According to DFT (r2SCAN), Ta5RhPt4 [P4/mmm, No. 123] has a distance between the nearest tantalum and rhodium atoms of 2.77 Å, a Pt–Pt nearest-neighbor distance of 2.81 Å and a Ta–Ta nearest-neighbor distance of 2.81 Å.

At the r2SCAN+rVV10 level, CsErTa6Br18 [P-31c, No. 163] shows a distance between the nearest tantalum and bromine atoms of 2.59 Å, a distance between the nearest erbium and bromine atoms of 2.78 Å and a distance between the nearest cesium and bromine atoms of 3.93 Å.

According to DFT (r2SCAN), NiInSe2 [Cc] has a distance between the nearest nickel and selenium atoms of 2.36 Å and a distance between the nearest indium and selenium atoms of 2.64 Å.

At the r2SCAN+rVV10 level, Cs3Pr2HoSe6 [C2/m] shows a distance between the nearest holmium and selenium atoms of 2.88 Å, a distance between the nearest praseodymium and selenium atoms of 2.99 Å and a distance between the nearest cesium and selenium atoms of 3.56 Å.